Calculated properties

ReBaO$_4$ (I4$_1$/a) by r2SCAN shifted to the HSE06 gap => calculated onset above band gap 0.09 eV, onset of direct absorption at 10 per μm 5.67 eV, direct absorption at 589 nm 4.9 per μm, efficiency of an ideal solar cell 0.5 μm thick by direct absorption 17.6 %